Relaxed structures from a DFT study of these cases:
- a Ga vacancy with added H near the interface of Al2O3 on GaN(0001)
- a Ga vacancy near the interface of Al2O3 on GaN(0001)

They can include metastable forms and reference structures, such as a clean host or a free molecule. Learned potentials proposed many of the starting structures, and made any amorphous part.

A periodic cell (Al52Ga74H5N75O79, charge +3, net moment 1 μB), relaxed in r2SCAN:
285
Lattice="11.4785 0 0 -0.4415 11.47 0 -0.3313 -0.3754 23.6772" pbc="T T T"
N 7.885 5.495 0.047
N 8.765 2.457 0.104
N 2.542 4.008 0.103
N 0.819 10.093 0.05
N 6.56 0.178 0.245
N 0.358 1.699 0.199
N 10.975 4.791 0.157
N 4.771 6.264 0.178
N 6.989 8.556 0.167
N 3.935 9.366 0.227
N 1.706 7.07 0.272
N 10.07 7.838 0.287
N 9.181 10.904 0.265
Ga 5.182 1.487 0.693
Ga 2.177 2.197 0.721
Ga 7.377 3.739 0.677
Ga 8.321 0.737 0.848
Ga 10.491 3.012 0.783
Ga 4.331 4.474 0.763
Ga 1.247 5.255 0.821
Ga 9.594 6.019 0.815
Ga 6.576 6.754 0.781
Ga 3.505 7.575 0.837
Ga 0.36 8.367 0.844
Ga 5.698 9.837 0.846
Ga 2.567 10.631 0.762
Ga 10.988 11.349 0.793
Ga 8.713 9.098 0.879
N 5.195 1.47 2.684
N 2.121 2.229 2.693
N 10.507 2.998 2.737
N 7.404 3.754 2.682
N 4.317 4.517 2.728
N 6.539 6.813 2.743
N 2.551 10.651 2.728
N 10.962 11.407 2.743
N 8.294 0.722 2.78
N 1.238 5.293 2.763
N 9.619 6.048 2.772
N 3.45 7.589 2.777
N 0.363 8.362 2.788
N 8.734 9.123 2.816
N 5.658 9.885 2.783
Ga 5.648 3.245 3.34
Ga 6.518 0.215 3.376
Ga 3.44 0.966 3.353
Ga 0.36 1.728 3.364
Ga 8.73 2.512 3.374
Ga 2.558 4.005 3.367
Ga 10.95 4.778 3.382
Ga 7.843 5.526 3.36
Ga 4.774 6.3 3.368
Ga 1.685 7.074 3.397
Ga 10.067 7.838 3.395
Ga 6.961 8.596 3.401
Ga 3.878 9.388 3.38
Ga 0.803 10.152 3.399
Ga 9.188 10.924 3.387
N 6.513 0.228 5.339
N 3.419 0.984 5.325
N 0.342 1.742 5.336
N 8.728 2.517 5.344
N 5.638 3.272 5.31
N 2.537 4.034 5.335
N 10.941 4.793 5.346
N 7.84 5.562 5.325
N 4.763 6.338 5.332
N 3.857 9.408 5.347
N 9.178 10.947 5.346
N 1.667 7.09 5.357
N 10.06 7.865 5.378
N 6.95 8.635 5.356
N 0.781 10.172 5.358
Ga 5.18 1.498 5.949
Ga 4.311 4.549 5.929
Ga 9.603 6.054 5.932
Ga 8.714 9.171 5.926
Ga 11.378 -0.029 5.989
Ga 8.277 0.734 5.971
Ga 2.1 2.255 5.973
Ga 10.498 3.012 5.971
Ga 7.395 3.786 5.956
Ga 1.218 5.308 5.981
Ga 6.529 6.844 5.96
Ga 3.437 7.616 5.952
Ga 0.37 8.389 5.954
Ga 5.622 9.92 5.967
Ga 2.54 10.684 5.984
N 5.152 1.517 7.908
N 2.078 2.275 7.949
N 10.489 3.025 7.945
N 7.392 3.81 7.923
N 4.298 4.582 7.883
N 9.597 6.084 7.919
N 6.542 6.885 7.931
N 3.418 7.639 7.915
N 8.718 9.202 7.9
N 5.605 9.943 7.941
N -0.111 -0.022 7.977
N 8.266 0.73 7.951
N 1.192 5.336 7.968
N 0.363 8.419 7.952
N 2.508 10.698 7.967
Ga 10.034 7.894 8.29
Ga 8.711 2.523 8.532
Ga 5.607 3.299 8.504
Ga 2.552 4.062 8.537
Ga 4.758 6.365 8.491
Ga 6.961 8.692 8.519
Ga 3.836 9.421 8.549
Ga 6.473 0.272 8.562
Ga 3.403 1.012 8.584
Ga 0.326 1.757 8.603
Ga 10.893 4.811 8.577
Ga 7.838 5.59 8.564
Ga 1.67 7.123 8.554
Ga 0.76 10.198 8.616
Ga 9.168 10.957 8.598
N 10.282 8.221 10.271
N 5.58 3.32 10.443
N 4.783 6.4 10.423
N 6.415 0.325 10.533
N 8.694 2.536 10.486
N 2.571 4.089 10.504
N 7.821 5.591 10.55
N 1.747 7.071 10.544
N 6.973 8.76 10.486
N 3.787 9.446 10.524
N 3.361 1.027 10.557
N 0.317 1.751 10.597
N 10.86 4.768 10.568
O 0.791 10.39 10.621
N 9.203 11.011 10.605
H 1.101 7.753 10.94
Ga 10.439 2.97 11.143
Ga 7.322 3.773 11.051
Ga 4.345 4.641 11.077
Ga 1.189 5.293 11.052
Ga 6.51 6.922 11.066
Ga 3.504 7.643 11.143
Ga 5.559 10.002 11.078
Ga 8.184 0.81 11.175
Ga 5.077 1.618 11.204
Ga 2.084 2.336 11.168
N 10.348 7.529 11.213
Ga 2.547 10.738 11.221
Ga -0.122 0.042 11.373
Ga 8.504 9.454 11.358
Ga 9.478 5.752 11.496
H 8.205 0.602 12.7
O 6.595 7.372 12.829
O 7.248 3.375 12.869
O 4.725 4.796 12.924
O 0.999 5.133 12.865
O 3.883 7.523 12.94
O 5.394 9.985 12.926
O 4.634 2.018 12.998
O 1.756 2.575 12.982
O 9.092 8.878 12.976
O 10.317 3.022 13.08
O 2.574 10.861 13.166
O 8.965 6.011 13.27
O -0.004 0.03 13.438
Al 8.116 7.575 13.722
O 0.264 7.908 13.684
Al 5.558 3.348 13.775
Al 0.426 3.68 13.799
Al 8.637 2.883 13.903
Al 5.331 8.31 13.862
Al 3.998 6.056 13.959
Al 4.213 10.779 13.986
Al 0.831 6.375 14.11
Al 1.178 11.155 14.277
Al 2.843 2.495 14.391
Al 10.522 8.899 14.422
O 8.604 1.241 14.69
O 2.448 6.119 14.834
Al 10.186 0.381 14.869
O -0.349 5.173 14.886
O 6.975 8.502 14.887
O 4.128 3.608 15.038
O 4.306 9.372 15.035
O 5.238 0.554 15.098
Al 9.287 5.645 15.065
O 5.109 6.798 15.071
O 6.65 2.885 15.195
O 8.961 3.908 15.244
O 9.525 7.539 15.22
O 9.41 10.164 15.213
O 2.318 0.973 15.311
O 1.376 3.255 15.296
O 0.608 9.902 15.364
Al 6.949 1.086 15.533
O 7.503 5.815 15.764
Al 7.944 9.537 15.971
O 10.873 1.317 16.22
Al 6.491 7.22 16.195
Al 7.459 4.063 16.37
O 7.024 10.935 16.373
Al 1.062 1.984 16.579
Al 2.42 6.468 16.572
Al -0.146 4.974 16.673
Al 4.072 9.117 16.734
Al 4.652 0.857 16.777
Al 4.352 3.953 16.771
O 2.537 8.227 16.8
O 0.754 6.386 16.948
Al 0.982 9.186 16.948
O 9.716 5.726 17.047
O 6.284 1.417 17.25
Al 9.582 7.523 17.219
O 7.936 8.221 17.162
O 3.833 2.337 17.332
O 5.951 4.404 17.429
O 5.298 7.969 17.378
O 10.784 8.844 17.423
O 0.018 3.405 17.455
O 3.265 5.2 17.457
O 4.02 10.728 17.522
Al 9.918 2.274 17.654
O 8.628 3.546 17.735
Al 7.301 0.235 17.977
O 8.869 0.899 18.215
O 1.615 1.376 18.189
O 1.612 9.845 18.507
Al 9.091 5.028 18.7
Al 3.32 2.299 19.073
O 9.771 7.279 19.061
Al 5.096 7.635 19.113
Al 10.318 9.234 19.16
O 6.016 10.791 19.233
Al 1.589 -0.056 19.265
O 2.137 3.666 19.348
Al 5.907 4.59 19.268
O -0.565 10.957 19.3
O 10.617 2.101 19.357
Al 0.33 3.398 19.42
O 10.773 4.911 19.395
Al 2.95 5.297 19.413
O 3.792 8.803 19.429
O 8.728 10.07 19.361
Al 4.189 10.632 19.448
O 4.677 5.971 19.456
O 1.723 6.631 19.468
Al 9.921 0.441 19.593
O 3.484 0.569 19.64
O 4.812 3.237 19.708
O 7.591 5.094 19.68
Al 1.992 8.429 19.695
Al -0.154 6.634 19.818
Al 7.169 9.634 19.879
O 6.535 8.054 19.95
O 0.189 8.483 20.12
O 1.63 -0.296 21.157
O 9.305 0.622 21.311
O 6.763 2.087 21.321
O 0.536 3.563 21.325
O 3.063 5.105 21.324
O 4.051 10.602 21.368
O 3.399 2.268 21.548
O 5.842 4.761 21.514
O 10.807 6.274 21.548
O 2.097 8.644 21.507
Al 5.263 2.921 21.587
O 9.008 3.838 21.578
O 7.273 9.733 21.642
Al 3.208 0.437 21.714
Al 7.642 5.108 21.672
O 8.049 6.892 21.723
O 10.058 9.252 21.731
O 4.86 7.626 21.753
Al 0.514 9.572 21.784
Al 8.374 2.12 21.893
Al 2.24 3.623 21.901
Al 6.664 8.048 21.912
Al 10.639 4.497 21.966
Al 4.501 5.88 21.994
Al 9.661 7.508 22.13
Al 3.712 8.988 22.062
Al 8.794 10.48 22.116
H 6.255 -0.232 22.901
H 0.015 1.314 22.855
H 1.376 6.723 22.929
N 3.118 0.513 23.674
N 5.278 2.866 23.65

A periodic cell (Al52Ga74H5N75O79, charge +2), relaxed in r2SCAN:
285
Lattice="11.4785 0 0 -0.4415 11.47 0 -0.3313 -0.3754 23.6772" pbc="T T T"
N 7.866 5.499 0.04
N 0.796 10.096 0.047
N 8.744 2.457 0.098
N 2.52 4.008 0.095
N 6.541 0.179 0.238
N 0.337 1.696 0.196
N 10.954 4.792 0.151
N 4.753 6.268 0.168
N 6.97 8.561 0.15
N 3.914 9.371 0.212
N 1.685 7.071 0.259
N 10.05 7.839 0.275
N 9.159 10.905 0.257
Ga 5.162 1.488 0.685
Ga 2.158 2.196 0.714
Ga 7.359 3.741 0.674
Ga 8.302 0.736 0.847
Ga 10.471 3.011 0.777
Ga 4.313 4.475 0.752
Ga 1.228 5.256 0.815
Ga 9.574 6.022 0.81
Ga 6.558 6.76 0.772
Ga 3.485 7.578 0.823
Ga 0.341 8.368 0.836
Ga 5.679 9.836 0.837
Ga 2.547 10.632 0.756
Ga 10.964 11.347 0.796
Ga 8.693 9.098 0.872
N 5.179 1.464 2.675
N 2.103 2.223 2.684
N 10.49 2.993 2.728
N 7.39 3.749 2.676
N 4.301 4.511 2.714
N 6.525 6.813 2.734
N 2.532 10.646 2.721
N 10.941 11.398 2.745
N 8.281 0.713 2.778
N 1.221 5.289 2.753
N 9.603 6.046 2.761
N 3.43 7.586 2.762
N 0.344 8.358 2.775
N 8.719 9.117 2.804
N 5.646 9.878 2.775
Ga 3.424 0.96 3.347
Ga 5.632 3.239 3.331
Ga 6.503 0.21 3.372
Ga 0.342 1.721 3.36
Ga 8.715 2.504 3.373
Ga 2.542 4 3.357
Ga 10.931 4.774 3.377
Ga 7.83 5.522 3.356
Ga 4.757 6.296 3.352
Ga 1.664 7.073 3.392
Ga 10.051 7.835 3.395
Ga 6.953 8.594 3.407
Ga 3.863 9.383 3.37
Ga 0.785 10.141 3.404
Ga 9.168 10.909 3.4
N 6.502 0.219 5.331
N 3.406 0.975 5.314
N 0.325 1.731 5.327
N 8.717 2.501 5.34
N 5.625 3.261 5.297
N 2.523 4.021 5.319
N 10.923 4.785 5.333
N 7.829 5.552 5.314
N 4.746 6.326 5.31
N 1.645 7.086 5.347
N 3.849 9.4 5.329
N 10.049 7.854 5.362
N 6.952 8.628 5.363
N 0.764 10.153 5.361
N 9.159 10.918 5.36
Ga 5.169 1.488 5.944
Ga 7.383 3.775 5.946
Ga 4.296 4.538 5.916
Ga 9.593 6.058 5.939
Ga 6.512 6.833 5.945
Ga 3.42 7.607 5.932
Ga 11.36 -0.041 5.989
Ga 8.265 0.715 5.978
Ga 2.084 2.243 5.966
Ga 10.485 3.006 5.968
Ga 1.204 5.298 5.965
Ga 0.338 8.37 5.989
Ga 8.725 9.135 5.986
Ga 5.613 9.911 5.963
Ga 2.528 10.672 5.973
N 5.147 1.505 7.9
N 2.064 2.257 7.939
N 10.48 3.015 7.94
N 7.38 3.793 7.908
N 4.284 4.563 7.867
N 1.182 5.316 7.936
N 9.585 6.066 7.902
N 6.519 6.865 7.901
N 3.411 7.628 7.878
N 5.596 9.935 7.927
N 2.505 10.688 7.945
N 11.349 -0.032 7.965
N 8.256 0.711 7.955
N 0.348 8.394 7.978
N 8.742 9.142 7.968
Ga 8.702 2.509 8.529
Ga 5.597 3.288 8.496
Ga 2.536 4.048 8.522
Ga 7.823 5.582 8.528
Ga 4.736 6.353 8.472
Ga 1.677 7.099 8.548
Ga 10.065 7.824 8.517
Ga 6.941 8.667 8.515
Ga 3.825 9.401 8.534
Ga 6.462 0.257 8.573
Ga 3.397 1 8.571
Ga 0.309 1.74 8.603
Ga 10.886 4.808 8.556
Ga 0.752 10.188 8.586
Ga 9.159 10.932 8.621
N 5.582 3.319 10.436
N 4.737 6.386 10.394
N 3.363 1.022 10.542
N 8.691 2.534 10.475
N 2.555 4.062 10.484
N 7.797 5.612 10.51
N 1.738 7.034 10.495
N 10.016 8.052 10.535
N 6.892 8.73 10.457
N 3.763 9.421 10.496
O 0.782 10.461 10.542
N 6.399 0.316 10.552
N 0.284 1.758 10.597
N 10.847 4.835 10.56
N 9.168 10.977 10.625
H 0.926 7.676 10.82
Ga 7.331 3.779 11.033
Ga 1.202 5.298 11.044
Ga 6.45 6.917 11.03
Ga 2.066 2.315 11.136
Ga 10.423 3.006 11.138
Ga 4.326 4.634 11.053
Ga 3.443 7.623 11.138
Ga 5.545 9.97 11.057
Ga 8.192 0.775 11.177
Ga 5.064 1.623 11.206
N -0.463 8.351 11.246
Ga 8.594 9.236 11.19
Ga 2.537 10.717 11.172
Ga -0.154 0.022 11.38
Ga 9.464 5.864 11.379
H 8.192 0.735 12.712
O 6.487 7.266 12.822
O 7.273 3.409 12.858
O 4.738 4.814 12.882
O 1.01 5.147 12.873
O 3.786 7.447 12.946
O 5.35 9.883 12.889
O 4.582 2.121 13.003
O 1.795 2.58 12.953
O 8.919 8.836 12.976
O 10.345 3.027 13.071
O 2.586 10.823 13.083
O 9.007 6.052 13.169
O 0.072 0.082 13.494
Al 5.602 3.412 13.75
Al 7.981 7.51 13.699
Al 0.468 3.646 13.788
Al 5.24 8.247 13.839
Al 8.666 2.855 13.879
O 0.284 7.971 13.912
Al 4.203 10.719 13.934
Al 3.949 5.978 13.986
Al 0.829 6.383 14.133
Al 10.286 8.805 14.193
Al 2.997 2.488 14.277
Al 1.311 11.225 14.296
O 8.656 1.237 14.706
Al 10.247 0.353 14.901
O 5.372 0.479 14.942
O -0.335 5.162 14.9
O 2.407 6.087 14.895
O 6.899 8.489 14.87
O 4.144 3.737 15.007
Al 9.277 5.643 14.997
O 4.227 9.328 15.002
O 5.049 6.769 15.08
O 2.832 0.936 15.21
O 6.654 2.888 15.17
O 8.957 3.917 15.207
O 9.436 7.503 15.168
O 9.436 10.119 15.172
O 1.394 3.082 15.261
Al 6.963 1.068 15.497
O 7.462 5.818 15.65
O 0.831 10.231 15.586
Al 7.923 9.523 15.921
Al 6.446 7.213 16.171
O 10.829 1.314 16.297
Al 7.446 4.084 16.326
O 7.075 10.944 16.376
Al 4.465 0.848 16.516
Al 2.366 6.467 16.624
Al 0.955 2.081 16.674
Al -0.22 5.006 16.692
Al 4.015 9.116 16.705
Al 4.341 3.986 16.759
O 2.49 8.217 16.856
O 9.652 5.747 17.005
Al 0.988 9.27 16.983
O 6.155 1.378 17.142
O 0.714 6.358 17.052
O 7.915 8.213 17.126
Al 9.568 7.541 17.174
O 3.806 2.377 17.282
O 5.947 4.449 17.408
O 5.267 7.984 17.36
O 10.779 8.848 17.413
O 3.944 10.748 17.441
O -0.024 3.44 17.457
O 3.247 5.208 17.485
Al 9.828 2.287 17.677
O 8.594 3.598 17.721
Al 7.191 0.269 17.938
O 1.601 1.391 18.179
O 8.748 0.953 18.276
O 1.602 9.866 18.575
Al 9.058 5.11 18.694
Al 3.311 2.306 19.006
O 9.73 7.236 19.023
Al 5.072 7.65 19.095
Al 10.296 9.251 19.136
Al 5.887 4.605 19.25
O 5.952 10.793 19.198
Al 1.557 -0.03 19.28
O 10.589 2.103 19.341
O -0.6 10.978 19.284
Al 0.295 3.411 19.437
O 2.109 3.658 19.355
O 10.738 4.912 19.387
Al 2.935 5.291 19.419
O 3.768 8.809 19.422
O 8.702 10.073 19.355
Al 4.12 10.649 19.374
O 4.663 5.986 19.465
O 1.711 6.628 19.503
Al 9.867 0.443 19.583
O 3.441 0.596 19.635
O 4.786 3.255 19.686
O 7.562 5.113 19.683
Al 1.966 8.429 19.699
Al -0.174 6.633 19.795
O 6.511 8.072 19.934
Al 7.125 9.663 19.857
O 0.143 8.473 20.102
O 1.587 -0.268 21.167
O 9.281 0.628 21.308
O 6.737 2.093 21.312
O 0.508 3.568 21.325
O 3.048 5.101 21.324
O 4.012 10.614 21.34
O 5.819 4.762 21.516
O 10.778 6.276 21.533
O 2.06 8.662 21.504
O 3.398 2.277 21.567
Al 5.237 2.927 21.578
O 8.983 3.842 21.575
O 7.241 9.753 21.625
Al 3.189 0.449 21.701
Al 7.617 5.115 21.666
O 8.025 6.903 21.713
O 4.836 7.637 21.745
O 10.034 9.261 21.728
Al 0.484 9.589 21.784
Al 8.347 2.124 21.889
Al 2.224 3.62 21.893
Al 6.64 8.062 21.892
Al 10.611 4.504 21.964
Al 4.484 5.888 21.982
Al 3.686 9.005 22.041
Al 9.64 7.513 22.119
Al 8.766 10.485 22.109
H 6.239 -0.23 22.894
H -0.007 1.304 22.852
H 1.353 6.722 22.915
N 5.263 2.867 23.648
N 3.098 0.514 23.668

A periodic cell (Al52Ga74H5N75O79, charge +2), relaxed in r2SCAN:
285
Lattice="11.4785 0 0 -0.4415 11.47 0 -0.3313 -0.3754 23.6772" pbc="T T T"
N 7.849 5.499 0.043
N 0.786 10.089 0.041
N 8.731 2.461 0.117
N 2.519 4.011 0.073
N 10.941 4.788 0.13
N 6.53 0.175 0.234
N 0.327 1.692 0.193
N 4.739 6.266 0.17
N 6.951 8.556 0.154
N 3.893 9.365 0.188
N 1.674 7.064 0.259
N 10.032 7.835 0.306
N 9.144 10.892 0.294
Ga 5.152 1.487 0.672
Ga 2.151 2.2 0.693
Ga 7.346 3.741 0.677
Ga 4.305 4.468 0.747
Ga 2.537 10.631 0.74
Ga 10.465 3.011 0.77
Ga 1.216 5.242 0.795
Ga 9.564 6.004 0.805
Ga 6.546 6.752 0.77
Ga 3.474 7.574 0.815
Ga 0.332 8.359 0.833
Ga 5.658 9.832 0.821
Ga 10.958 11.342 0.794
Ga 8.288 0.738 0.852
Ga 8.67 9.088 0.888
N 5.18 1.447 2.668
N 2.108 2.205 2.67
N 10.496 2.979 2.727
N 7.393 3.737 2.684
N 4.305 4.492 2.715
N 1.223 5.261 2.743
N 6.529 6.791 2.737
N 2.537 10.627 2.71
N 10.947 11.384 2.742
N 8.278 0.702 2.783
N 9.608 6.02 2.76
N 3.439 7.565 2.757
N 0.35 8.333 2.776
N 8.715 9.097 2.815
N 5.642 9.861 2.764
Ga 3.427 0.942 3.334
Ga 0.35 1.709 3.349
Ga 5.639 3.219 3.33
Ga 2.548 3.976 3.348
Ga 4.764 6.272 3.349
Ga 6.5 0.191 3.364
Ga 8.722 2.493 3.37
Ga 10.936 4.755 3.381
Ga 7.839 5.504 3.362
Ga 1.676 7.04 3.368
Ga 10.05 7.807 3.377
Ga 6.946 8.573 3.399
Ga 3.865 9.362 3.36
Ga 0.791 10.122 3.384
Ga 9.169 10.895 3.382
N 6.511 0.184 5.324
N 3.419 0.937 5.306
N 0.345 1.708 5.319
N 8.741 2.481 5.338
N 5.648 3.226 5.302
N 2.547 3.978 5.317
N 7.86 5.526 5.327
N 4.771 6.285 5.313
N 1.68 7.03 5.326
N 10.059 7.818 5.344
N 3.862 9.358 5.325
N 0.778 10.115 5.342
N 9.172 10.896 5.338
N 10.941 4.76 5.351
N 6.96 8.593 5.352
Ga 5.18 1.452 5.943
Ga 4.318 4.496 5.921
Ga 6.538 6.798 5.947
Ga 3.448 7.561 5.918
Ga 0.363 8.311 5.909
Ga 8.736 9.111 5.943
Ga 11.375 -0.066 5.953
Ga 8.278 0.696 5.952
Ga 2.104 2.203 5.969
Ga 10.508 2.975 5.981
Ga 7.408 3.749 5.953
Ga 1.233 5.247 5.955
Ga 9.617 6.036 5.969
Ga 5.628 9.874 5.953
Ga 2.543 10.633 5.954
N -0.099 -0.079 7.924
N 8.279 0.691 7.919
N 5.159 1.448 7.899
N 2.095 2.198 7.944
N 7.425 3.769 7.915
N 4.32 4.504 7.872
N 1.236 5.238 7.948
N 6.563 6.822 7.903
N 3.455 7.555 7.891
N 0.404 8.279 7.884
N 8.761 9.124 7.915
N 5.616 9.877 7.916
N 2.51 10.615 7.929
N 10.526 2.981 7.961
N 9.641 6.073 7.96
Ga 6.497 0.204 8.54
Ga 8.739 2.475 8.534
Ga 5.645 3.23 8.496
Ga 4.801 6.28 8.483
Ga 1.722 7.008 8.477
Ga 10.105 7.873 8.478
Ga 6.977 8.624 8.5
Ga 3.845 9.348 8.527
Ga 0.741 10.072 8.477
Ga 3.408 0.919 8.582
Ga 0.348 1.679 8.613
Ga 2.589 3.967 8.559
Ga 10.933 4.777 8.599
Ga 7.872 5.554 8.57
Ga 9.175 10.913 8.558
N 5.657 3.228 10.425
N 4.824 6.293 10.406
N 6.991 8.676 10.448
N 6.458 0.228 10.489
N 3.338 0.849 10.545
N 8.759 2.488 10.476
N 2.618 3.975 10.527
N 7.904 5.595 10.549
N 10.469 8.039 10.487
N 3.769 9.294 10.474
N 0.59 9.765 10.475
N 9.198 10.936 10.527
N 0.346 1.619 10.625
N 10.974 4.821 10.583
N 0.026 8.647 11.011
Ga 10.499 2.966 11.141
Ga 7.407 3.748 11.057
Ga 4.41 4.528 11.063
Ga 1.36 5.37 11.07
Ga 6.531 6.872 11.099
Ga 3.422 7.465 11.063
Ga 5.563 9.91 11.058
Ga 8.22 0.737 11.176
Ga 5.119 1.491 11.156
Ga 2.124 2.212 11.215
Ga 8.638 9.277 11.19
Ga 2.486 10.52 11.236
Ga 11.309 -0.115 11.38
Ga 9.63 5.99 11.379
H 0.421 7.998 12.606
H 8.287 0.584 12.702
O 6.62 7.425 12.843
O 3.925 7.492 12.844
O 4.784 1.88 12.931
O 7.314 3.335 12.86
O 4.846 4.745 12.896
O 1.097 5.114 12.892
O 9.127 8.925 12.904
O 5.297 10.024 12.867
O 1.817 2.466 13.037
O 10.378 2.993 13.055
O -0.24 10.712 13.081
O 2.507 10.798 13.078
O 9.054 6.136 13.157
O 0.237 7.786 13.554
Al 5.602 3.255 13.744
Al 8.16 7.681 13.716
Al 0.485 3.607 13.785
Al 5.297 8.42 13.815
Al 8.714 2.892 13.886
Al 4.138 6.056 13.872
Al 4.124 10.938 13.948
Al 10.58 9.22 14.176
Al 0.898 6.286 14.274
Al 1.125 11.191 14.325
Al 2.825 2.412 14.525
O 8.64 1.316 14.733
O 2.614 6.087 14.749
O -0.363 5.049 14.801
O 6.974 8.666 14.859
O 5.53 0.469 15.03
O 4.135 3.553 14.983
Al 9.326 5.709 14.956
O 5.136 6.896 15.032
O 4.226 9.438 14.966
O 9.581 7.632 15.123
O 3.046 0.729 15.162
O 0.39 0.831 15.16
O 6.638 2.958 15.223
O 8.908 4.007 15.184
O 9.437 10.268 15.233
O 0.69 9.719 15.277
Al 10.129 0.537 15.391
O 1.371 3.157 15.355
Al 7.018 1.173 15.607
O 7.538 5.958 15.703
Al 7.952 9.668 15.972
Al 6.508 7.349 16.143
Al 7.421 4.215 16.297
O 0.787 6.525 16.358
Al 4.5 0.85 16.515
Al 2.532 6.509 16.457
Al -0.123 5.04 16.594
O 7.26 11.124 16.581
Al 0.623 2.009 16.651
Al 4.316 3.946 16.718
Al 4.066 9.182 16.665
O 10.308 1.515 16.837
O 2.584 8.225 16.851
Al 0.986 9.135 16.898
O 9.8 5.829 16.959
Al 9.584 7.604 17.047
O 7.949 8.299 17.107
O 6.135 1.455 17.223
O 3.782 2.358 17.279
O 5.308 8.059 17.347
O 5.89 4.516 17.36
O 3.192 5.2 17.416
O 10.789 8.848 17.444
O 0.077 3.601 17.533
O 3.961 10.767 17.466
O 8.494 3.84 17.769
Al 7.119 0.378 18.106
O 1.494 1.384 18.109
Al 9.504 2.456 18.059
O 1.544 9.863 18.481
Al 9.046 5.356 18.712
O 8.47 1.188 18.787
Al 3.302 2.324 18.988
O 9.658 7.208 18.999
Al 5.055 7.681 19.071
Al 10.264 9.319 19.116
Al 1.522 -0.012 19.213
Al 5.868 4.64 19.199
O 1.603 6.641 19.337
O 8.671 10.123 19.348
O 5.887 10.786 19.259
O -0.643 11.03 19.294
Al 0.301 3.477 19.404
O 2.131 3.671 19.38
Al 2.898 5.326 19.368
O 4.62 6.013 19.405
O 3.722 8.808 19.42
Al 4.072 10.651 19.378
O 10.548 2.207 19.496
O 10.684 4.962 19.466
O 3.379 0.607 19.607
Al 1.916 8.444 19.642
Al 9.853 0.504 19.695
O 4.803 3.264 19.667
O 7.512 5.205 19.705
Al -0.244 6.672 19.843
O 6.486 8.091 19.936
Al 7.104 9.683 19.868
O 0.087 8.5 20.081
O 1.565 -0.286 21.14
O 6.72 2.079 21.346
O 0.516 3.626 21.318
O 3.004 5.175 21.293
O 3.954 10.615 21.327
O 9.317 0.631 21.422
O 5.78 4.772 21.53
O 2.018 8.624 21.463
O 3.395 2.294 21.553
Al 5.231 2.936 21.561
O 8.943 3.858 21.583
O 10.765 6.323 21.574
O 7.232 9.757 21.637
Al 3.149 0.461 21.682
Al 7.581 5.131 21.653
O 8.005 6.919 21.73
O 4.815 7.643 21.74
O 10.012 9.264 21.75
Al 0.461 9.588 21.773
Al 8.333 2.133 21.905
Al 2.222 3.655 21.855
Al 10.587 4.518 21.927
Al 6.616 8.069 21.891
Al 4.456 5.9 21.985
Al 3.643 8.996 22.01
Al 9.607 7.531 22.159
Al 8.75 10.479 22.153
H -0.029 1.298 22.848
H 6.236 -0.227 22.889
H 1.341 6.717 22.916
N 3.083 0.515 23.653
N 5.254 2.866 23.654
